First-principles data

- Ge₄CuSSe₄ in R3m: MACE-MPA-0 (machine-learned potential) polycrystalline shear modulus in the Voigt-Reuss-Hill approximation 9.02 GPa, VRH-averaged elastic modulus E 24.24 GPa, C11 72.88 GPa, C12 33.67 GPa, C13 14.35 GPa, C33 20.27 GPa
- RuTaLiSi in F-43m: PET-OMat-S (machine-learned potential) polycrystalline shear modulus in the Voigt-Reuss-Hill approximation 100.9 GPa, VRH-averaged elastic modulus E 256.1 GPa, C11 271.0 GPa, C12 141.9 GPa, C44 136.2 GPa, Poisson's ratio (Hill) 0.269
- In₂La₂Si₃Ge in P3m1: MACE-MPA-0 (machine-learned potential) polycrystalline shear modulus in the Voigt-Reuss-Hill approximation 25.28 GPa, VRH-averaged elastic modulus E 67.15 GPa, highest Γ-point phonon frequency of the simulation cell 285.8 cm^-1, mixing energy relative to LaInSi₂ and LaInGe₂ in the P-3m1 structure 14.96 meV per atom, Poisson's ratio (Hill) 0.328, polycrystalline longitudinal sound velocity 4.159 km/s
- V₂Nb₂CN₃ in P3m1: PET-MAD-S 1.6 (machine-learned potential) polycrystalline shear modulus in the Voigt-Reuss-Hill approximation 206.5 GPa, VRH-averaged elastic modulus E 499.6 GPa, C11 521.2 GPa, C12 125.0 GPa, C13 153.0 GPa, C33 711.9 GPa
- GaAl2BAs4 in R3m: GFN1-xTB (tight binding) polycrystalline shear modulus in the Voigt-Reuss-Hill approximation 29.69 GPa, VRH-averaged elastic modulus E 79.21 GPa, C11 120.7 GPa, C12 62.88 GPa, C13 48.77 GPa, C33 155.0 GPa
- CuRhW₂ in I4/mmm: MACE-MPA-0 (machine-learned potential) polycrystalline shear modulus in the Voigt-Reuss-Hill approximation 80.17 GPa, VRH-averaged elastic modulus E 221.3 GPa, C11 370.8 GPa, C12 333.2 GPa, C13 239.5 GPa, C33 404.9 GPa
- GeSn₃S₇Se in P3m1: rVV10 polycrystalline shear modulus in the Voigt-Reuss-Hill approximation 19.34 GPa, VRH-averaged elastic modulus E 49.37 GPa, C11 110.0 GPa, C12 36.77 GPa, C13 17.57 GPa
- Ca₂SiSe₅ in Cm: SevenNet-l3i5 (machine-learned potential) polycrystalline shear modulus in the Voigt-Reuss-Hill approximation 10.12 GPa, VRH-averaged elastic modulus E 25.09 GPa, Poisson's ratio (Hill) 0.240, polycrystalline longitudinal sound velocity 2.761 km/s, transverse elastic wave velocity in the polycrystal 1.616 km/s, θD from elastic constants 177.9 K